We ran r2SCAN on HfMo5CN5 (P3m1) (-1.5% equibiaxial strain in (11-20)) and found that its strain perpendicular to the (11-20) plane is 1.191 %.
When Sn2GeSiO8 (P2/m) is calculated with PBE, the orientationally averaged effective hole mass (harmonic average) is 1.430 m_0.